At the phonons at Γ and the response to a field (r2SCAN+rVV10) level, GaInTe2 [#8] shows an ε_s (AMSET input) of 11.5 and an effective polar optical phonon energy of 20 meV.
According to r2SCAN, harmonic, LaHg2 [P6/mmm] has a lowest zone-center optical phonon frequency from r2SCAN (imaginary modes shown as negative) of 45 cm-1, a highest optical phonon frequency at the Gamma point calculated with r2SCAN without LO/TO splitting of 116 cm-1, a softest cell-doubling zone-boundary phonon in r2SCAN (imaginary frequencies given as negative) of 16 cm-1 and a maximum phonon frequency (r2SCAN) of 131 cm-1.
At the Boltzmann equation in r2SCAN+U level, Fe2MgO4 [#227] (temperature: 300) shows a r2SCAN+U BTE mode-averaged phonon linewidth normalized by frequency at room temperature of 1.71 % and a relative contribution of phonon coherences to the lattice thermal conductivity at room temperature (BTE, r2SCAN+U) of 3.25 %.
At the r2SCAN+U level, TiCaO2 [#194] shows a magnetization M of 0.0 μB per atom.
At the Boltzmann equation in r2SCAN level, AlMgKAs2 [#66] shows a Wigner coherence term as a fraction of the total lattice thermal conductivity at room temperature (r2SCAN, Boltzmann transport) of 5.65 %, a κ_ph anisotropy (most conductive over least conductive direction) at room temperature in r2SCAN of 5.1, a lattice thermal conductivity along the least conductive direction at room temperature (r2SCAN) of 0.76 W/(m·K), an average frequency-normalised phonon broadening at room temperature at the r2SCAN level of 2.4 % and a lattice thermal conductivity (κ_xx + κ_yy + κ_zz)/3 at room temperature (r2SCAN, BTE) of 2.57 W/(m·K).
At the r²SCAN level, Nb3Ba6KO13 [#99] shows a theoretical density of 5.95 g/cm³, a crystal binding energy relative to isolated atoms of 5.95 eV per atom and a DOS at the Fermi level of 0.13 per eV per atom.
According to r2SCAN+U, Ni3ZnO4 [#221] has a G-modulus of 100 GPa and an elastic modulus (E) of 259 GPa.
According to r²SCAN, TaO2 [#225] has a formation energy of -2.6 eV per atom.
According to r²SCAN, Hf6Fe16Ga7 [I4/mmm] has an average volume per atom of 14 Å^3/atom.
According to a learned potential, on a structure that the potential relaxed and DFT didn't, Ta3CaO6 [#71] has a volume of the MLFF-optimized structure without DFT optimization of 11.89 Å^3/atom, a MLIP formation energy (MLIP-relaxed structure, no DFT relaxation) of -2.957 eV per atom and a ML-potential decomposition energy (negative if stable, structure relaxed by the potential and not by DFT) of 20 meV/atom.
At the r2SCAN, for the best-conducting or the mean polarisation level, BaBiO3 [Pm-3m] shows a photon energy at which the imaginary part of the interband dielectric function reaches 1 (highest-conductivity polarization or polarization average) of 2.73 eV and a lowest plasmon excitation energy (polarization-averaged or polarized along the best-conducting direction) of 1.80 eV.
At the HSE06 level, AgSi2AsP2 [#44] shows a calculated energy band gap of 0.0 eV.
According to PBEsol, ScGaSi [Cmcm] has a bulk modulus B_0 of 90 GPa.
At the HSE06+D3 level, InZnRbAs2 [#62] shows a formation energy of -0.5 eV per atom.
According to r²SCAN, Al2FeN3 [#119] (temperature: 300) has a τ_4ph⁻¹/τ_tot⁻¹ for heat-carrying modes (r2SCAN-BTE, T = 300 K) of 2.7 % and a phonon mean free path at 50% cumulative lattice thermal conductivity at room temperature (BTE, r2SCAN) of 251.1 nm.
At the r2SCAN+rVV10 level, ThSrP2 [#166] shows an average volume per atom of 27 Å^3/atom.
According to PBEsol, the (10-12) facet of Hf5Si3B [#193] has an electron work function of 4.0 eV.
According to r2SCAN+rVV10, In4Ca2As3P [#156] has a theoretical density of 5.09 g/cm³, an energy above the lowest-energy combination of other phases of 3 meV/atom and a crystal binding energy relative to isolated atoms of 3.54 eV per atom.
At the r2SCAN+U level, LaLuV2O6 [Pmn21] shows a theoretical density of 7.33 g/cm³ and an energy above the lowest-energy combination of other phases of 22 meV/atom.
At the HSE06 level, Nb5Li3O14 [#146] shows a calculated min. direct gap of 4.72 eV, a calculated energy gap including spin-orbit interaction of 4.72 eV, a theoretical density of 4.74 g/cm³ and an energy above the lowest-energy combination of other phases of 28 meV/atom.
According to DD-r2SCANH with spin-orbit coupling, WVAgO6 [#9] has an energy by which the lowest direct gap exceeds the band gap with the DD-r2SCANH functional of 0.06 eV.
At the strained cells' stresses (r2SCAN) level, InSc3S6 [#146] shows a longitudinal elastic constant supplied to AMSET of 132 GPa.
According to r²SCAN, TiSc4B4N3 [#164] (spin-orbit: if heavy) has a r2SCAN electron-phonon resistivity at room temperature in the lowest-resistivity direction, including any SOC correction of 23.72 uOhm cm, a ρ_max/ρ_min over directions (r2SCAN, SOC-corrected where applicable) of 4.52, a r2SCAN Ziman electron-phonon resistivity at 77 K, SOC-corrected where applicable of 0.78 uOhm cm, a temperature coefficient of resistivity (TCR) due to electron-phonon scattering at room temperature of 0.543 % per K, an electron Drude lifetime τ_D at room temperature from r2SCAN, with spin–orbit correction if any of 26.5 fs and a bare plasma frequency from the r2SCAN functional, after any correction for spin-orbit effects of 2.40 eV.
At the perturbation theory (r2SCAN) level, PdS2 [#15] (temperature: 600, bands: hse06, carriers: electrons, doping: 19) shows a high-frequency dielectric constant used as input to AMSET of 17.5.
According to HSEsol, Al3BeAs3Te [#31] has a low-frequency dielectric constant of 10.
At the r²SCAN level, BeGeN2 [P41212] shows an average volume per atom of 10 Å^3/atom.
At the r²SCAN level, Ca2MgZn4ON4 [P21/m] shows a bulk modulus B_0 of 132 GPa.
At the r2SCAN+rVV10 level, BeCP2 [I-42d] shows a magnetization M of 0.0 μB per atom.
In the lab, MoO2Cl2 (phase not stated) shows a formation enthalpy of -727 kJ/mol, or -1.51 eV/atom (298 K, hydrolysis calorimetry). According to r2SCAN+rVV10, MoO2Cl2 [#42] has a formation energy of -1.7 eV per atom.
At the r2SCAN+U level, VPbO3 [#87] shows a formation energy of -2.1 eV per atom.
As measured, FeI3O9 (phase not stated) has a density of 4.8 g/cm³ (293 K). According to r2SCAN+U, FeI3O9 [#173] has a theoretical density of 4.91 g/cm³ and an energy above the lowest-energy combination of other phases of -47 meV/atom.
At the PBEsol level, Ta8MoGa2Sn [Cccm] shows a bulk modulus B_0 of 196 GPa.